Calculated properties

[PBE] MgZnSiO₄ (space group C2/m): direction-averaged hole mass m_h (harmonic mean) = 3.150 m0
[LAK] Pb₃Ti₂O₇ (space group I4/mmm): direction-averaged hole mass m_h (harmonic mean) = 0.514 m0
[PBE+D3(BJ)] Cd4S3Se (space group R3m), +2% biaxial strain in the (0001) plane, other dimensions held: direction-averaged hole mass m_h (harmonic mean) = 0.294 m0
[WC] Na₂ZnTe₂ (space group P2₁/c): direction-averaged hole mass m_h (harmonic mean) = 0.438 m0
[GLLB-SC] WMoS₂Se₂ (space group P3m1), +2% strain applied along the [112̄0] axis: direction-averaged hole mass m_h (harmonic mean) = 0.734 m0
[PBEsol] TiNiSi (space group F4̄3m): direction-averaged hole mass m_h (harmonic mean) = 1.138 m0, Voigt–Reuss–Hill shear modulus = 100.9 GPa, polycrystalline Young's modulus (Hill) = 253.3 GPa, single-crystal elastic constant C11 = 291.6 GPa, single-crystal elastic constant C12 = 113.1 GPa
[PBEsol] ordered Cd₀.₂₅Zn₀.₇₅S (space group P3m1), (0001) biaxial strain, ε = +3%: direction-averaged hole mass m_h (harmonic mean) = 0.510 m0, E(ε) − E(0) = 13.88 meV/atom, direction-averaged in-plane stress σ_ip (positive for tension) = 3.704 GPa
[r²SCAN] hexagonal lanthanum oxide (space group P3̄m1), (112̄0) plane strained biaxially by -4.5%, remaining dimensions unchanged: direction-averaged hole mass m_h (harmonic mean) = 1.240 m0
[LDA] BiGaS2Te (space group Imm2): direction-averaged hole mass m_h (harmonic mean) = 1.308 m0
[vdW-DF-C09] Mg₃Hf₂O₇ (space group Cmc2₁) (remark: doubtful): direction-averaged hole mass m_h (harmonic mean) = 0.992 m0
[PBE] RbScTiO₄ (space group I4mm): direction-averaged hole mass m_h (harmonic mean) = 3.839 m0
[PBE] HfSnS₄ (space group P3̄m1): direction-averaged hole mass m_h (harmonic mean) = 0.790 m0
[PBE] HfZrSi2O8 (space group C222), on the lattice of HfZrTi2O8 (remark: doubtful): direction-averaged hole mass m_h (harmonic mean) = 6.748 m0
[mBJ] AlBNP (space group P6̄m2), lattice fixed to that of GaBNP: direction-averaged hole mass m_h (harmonic mean) = 0.348 m0
[LDA] PbO (lead(II) oxide), 2D slab: direction-averaged hole mass m_h (harmonic mean) = 1.411 m0
[PBE] TiS₂ (titanium disulfide) (space group P6₃mc), lattice fixed to that of SnS₂: direction-averaged hole mass m_h (harmonic mean) = 0.743 m0